{"formula": "PbSnS2", "sg": "P-1", "xc": "HSE06 hybrid DFT", "calculated smallest direct gap [eV]": 1.508}
{"formula": "Co2NiGe", "sg": "P4/mmm", "xc": "MACE-MPA-0 (machine-learned potential)", "remark": "doubtful: it relaxed to a cell whose proportions differ from the given one's by over 8%", "volume [Å³ per atom]": 11.4}
{"formula": "Zn3Al2O6", "sg": "R3m", "xc": "r2SCAN meta-GGA", "elastic constant C13 [GPa]": 119.2, "elastic constant C33 [GPa]": 343.0, "elastic constant C44 [GPa]": 50.86, "Poisson's ratio (Hill average)": 0.359, "longitudinal speed of sound in a polycrystal [km/s]": 7.239, "transverse speed of sound in a polycrystal [km/s]": 3.398}
{"formula": "Ag5F4I", "sg": "I4/m", "xc": "PBEsol+D3(BJ)", "calculated smallest direct gap [eV]": 0.687}
{"formula": "Co3Pt2PdNi2", "sg": "Pmmm", "xc": "r2SCAN meta-GGA", "net moment [μB per atom]": 1.10}
{"formula": "Ti2Pt6B", "sg": "Fm-3m", "xc": "AM05", "remark": "doubtful: it includes the strain energy of another functional's geometry", "energy of formation [eV per atom]": -0.58}
{"formula": "Ni2Fe", "sg": "P2/m", "case": "+5.4% shear strain between [010] and [001]", "xc": "optPBE-vdW", "density of states within about 0.2 eV of the Fermi level [states/eV per atom]": 0.916, "spin polarisation near the Fermi level [%]": -62.32, "largest spin moment on one atom [μB]": 2.571}
{"formula": "C3H6N2S", "sg": "P2_1/c", "xc": "PET-OMAD-S+D3(BJ) (machine-learned potential)", "remark": "doubtful: the cells may differ in a second way, such as a distortion that only some of them made, so their differences needn't come from the stated change", "lowest optical phonon at the zone centre (negative if imaginary) [cm⁻¹]": 47.54}
{"formula": "Pb3SeTe2", "sg": "I4/mmm", "case": "at 3 GPa", "xc": "BEEF-vdW", "calculated smallest direct gap [eV]": 0.504}
{"formula": "Ni2SiGe", "sg": "Fm-3m", "case": "at 4 GPa", "xc": "MACE-MPA-0 (machine-learned potential)", "remark": "without LO-TO splitting", "top optical phonon [cm⁻¹]": 233}
{"formula": "Pt4SiGe3", "sg": "Pm", "case": "+2% biaxial strain in the (100) plane", "xc": "MACE-MPA-0 (machine-learned potential)", "volume [Å³ per atom]": 16.7}
{"formula": "Mg6GeO8", "sg": "Fm-3m", "xc": "BLYP", "mean electron mass [electron masses]": 0.38}